{"compound": "WZnAl2(100)", "space_group": "I-4m2", "system": "7.4 Å slab", "method": "HSE06 hybrid DFT", "remark": "doubtful: it includes the strain energy of another functional's geometry", "surface energy γ [J/m^2]": 2.42}
{"compound": "Ru2CoAl3", "space_group": "P-3m1", "system": "(10-10) surface, 10.8 Å film", "method": "r2SCAN meta-GGA", "surface energy γ [J/m^2]": 2.89}
{"compound": "In3As2Sb(110)", "space_group": "Cmc21", "system": "13.0 Å slab", "method": "DFT-LDA", "remark": "doubtful: it includes the strain energy of another functional's geometry", "surface energy γ [J/m^2]": 0.51}
{"compound": "Ca2Au3Zn6(10-10)", "space_group": "P-62m", "system": "6.6 Å slab", "method": "DFT (PBEsol)", "surface energy γ [J/m^2]": 1.03}
{"compound": "Au3In2Sn", "space_group": "P21/m", "system": "(010) surface, 7.7 Å film", "method": "r2SCAN meta-GGA", "remark": "doubtful: it includes the strain energy of another functional's geometry", "surface energy γ [J/m^2]": 0.59}
{"compound": "B19 MoRh", "space_group": "Pmma", "system": "(001) surface, 9.6 Å film", "method": "r2SCAN meta-GGA", "surface energy γ [J/m^2]": 2.35}
{"compound": "Ba2HfSe4(100)", "space_group": "I4/mmm", "system": "12.8 Å slab", "method": "PET-OMAD-S (machine-learned potential)", "surface energy γ [J/m^2]": 0.40}
{"compound": "NaIBr2(11-20)", "space_group": "P63/mmc", "system": "6.9 Å slab", "method": "PET-OMat-S (machine-learned potential)", "surface energy γ [J/m^2]": 0.07}
{"compound": "Ti2Nb2CN3(110)", "space_group": "P4/mmm", "system": "10.8 Å slab", "method": "r2SCAN+D3(BJ)", "surface energy γ [J/m^2]": 1.88}
{"compound": "CoPtNi2Al4", "space_group": "P4mm", "system": "(110) surface, 4.1 Å film", "method": "PET-OMat-S (machine-learned potential)", "surface energy γ [J/m^2]": 1.61}
{"compound": "In5P4As(100)", "space_group": "I-4", "system": "9.3 Å slab", "method": "r2SCAN meta-GGA", "surface energy γ [J/m^2]": 0.92}
{"compound": "LuIrAl", "space_group": "P-62m", "system": "(10-10) surface, 6.0 Å film", "method": "r2SCAN+SOC", "remark": "doubtful: it includes the strain energy of another functional's geometry", "surface energy γ [J/m^2]": 1.73}
{"compound": "ZrGa2Al3", "space_group": "C2/c", "system": "(001) surface, 11.7 Å film", "method": "r2SCAN meta-GGA", "surface energy γ [J/m^2]": 0.81}
{"compound": "Zr2AuAg(110)", "space_group": "P4/mmm", "system": "6.5 Å slab", "method": "r2SCAN meta-GGA", "surface energy γ [J/m^2]": 1.41}
{"compound": "Ca2ZnNAs(100)", "space_group": "P21/m", "system": "6.3 Å slab", "method": "DFT (PBEsol)", "surface energy γ [J/m^2]": 0.76}
{"compound": "Ru3PtGeSi3(110)", "space_group": "P4mm", "system": "6.3 Å slab", "method": "r2SCAN meta-GGA", "surface energy γ [J/m^2]": 1.02}
{"compound": "NaHF2 (sodium acid fluoride)", "space_group": "Pnnm", "system": "(001) surface, 6.9 Å slab", "method": "SevenNet-0 (machine-learned potential)", "surface energy γ [J/m^2]": 0.28}
{"compound": "Nb (columbium)", "space_group": "P63/mmc", "system": "(10-10) surface, 4.7 Å slab", "method": "DFT (PBEsol)", "surface energy γ [J/m^2]": 2.28, "measured": "Nb (Im-3m): mean surface energy = 2.21 J/m² (at melting point, in vacuum, zero creep)"}
{"compound": "Ag3Te(11-20)", "space_group": "P63/mmc", "system": "9.2 Å slab", "method": "HSE06 hybrid DFT", "remark": "doubtful: it includes the strain energy of another functional's geometry", "surface energy γ [J/m^2]": 0.34}
{"compound": "Sc4Ru2ZnGa(11-20)", "space_group": "R-3m", "system": "11.4 Å slab", "method": "PET-MAD-S 1.6 (machine-learned potential)", "surface energy γ [J/m^2]": 1.57}
{"compound": "SrIrSi(100)", "space_group": "P4/nmm", "system": "10.2 Å slab", "method": "HSEsol", "remark": "doubtful: it includes the strain energy of another functional's geometry", "surface energy γ [J/m^2]": 1.28}
{"compound": "V5Cr4Ni(101)", "space_group": "P4/mmm", "system": "11.3 Å slab", "method": "HSE06 hybrid DFT", "remark": "doubtful: it includes the strain energy of another functional's geometry", "surface energy γ [J/m^2]": 3.15}
{"compound": "MgLa2ZrO6(010)", "space_group": "P21/c", "system": "11.5 Å slab", "method": "r2SCAN meta-GGA", "surface energy γ [J/m^2]": 1.26}
{"compound": "Cs2Cd2OSe2(010)", "space_group": "C2/m", "system": "4.3 Å slab", "method": "HSE06 hybrid DFT", "surface energy γ [J/m^2]": 0.26}
{"compound": "Cs2ThI6(111)", "space_group": "Fm-3m", "system": "13.7 Å slab", "method": "HSE06 hybrid DFT", "surface energy γ [J/m^2]": 0.03}
{"compound": "Mg2Tl", "space_group": "P-62m", "system": "(10-10) surface, 21.1 Å film", "method": "CHGNet 0.3.0 (machine-learned potential)", "surface energy γ [J/m^2]": 0.25}
{"compound": "Li2PbF6 (lithium hexafluoroplumbate(IV))", "space_group": "P-31m", "system": "(11-20) surface, 10.1 Å slab", "method": "vdW-DF3-opt2", "remark": "doubtful: it includes the strain energy of another functional's geometry", "surface energy γ [J/m^2]": 0.92}
{"compound": "AgIn4(100)", "space_group": "I4/m", "system": "10.3 Å slab", "method": "WC", "remark": "doubtful: it includes the strain energy of another functional's geometry", "surface energy γ [J/m^2]": 0.53}
{"compound": "Mg3ZnO4(100)", "space_group": "Imm2", "system": "8.7 Å slab", "method": "vdW-DF-C09", "remark": "doubtful: it includes the strain energy of another functional's geometry", "surface energy γ [J/m^2]": 1.49}
{"compound": "Mg5Sc4(110)", "space_group": "I4/mmm", "system": "13.3 Å slab", "method": "DFT (PBEsol)", "surface energy γ [J/m^2]": 1.35}
{"compound": "PuSb (plutonium antimonide)", "space_group": "Fm-3m", "system": "(001) surface, 15.4 Å slab", "method": "r2SCAN meta-GGA", "surface energy γ [J/m^2]": 0.52}
{"compound": "CaCo4Sn6", "space_group": "I-42m", "system": "(001) surface, 9.3 Å film", "method": "r2SCAN meta-GGA", "surface energy γ [J/m^2]": 1.05}